First-principles data

crystal  space group  method  result
GdBrCl  R3m  HSE06+D3  net magnetization 2.67 μB per atom
NaNbF<sub>6</sub>  P4<sub>2</sub>nm  DFT-PBE  volumetric mass density 2.64 g/cc; formation energy with respect to competing phases 27 meV atom⁻¹; cohesion energy 5.00 eV atom⁻¹
Li<sub>2</sub>GeAs<sub>2</sub>  C2/c  DFT-r2SCAN  net magnetization 0.00 μB per atom
Na<sub>2</sub>Li<sub>2</sub>PbO<sub>4</sub>  C2  DFT-r2SCAN  volumetric mass density 5.51 g/cc; formation energy with respect to competing phases 34 meV atom⁻¹; cohesion energy 3.78 eV atom⁻¹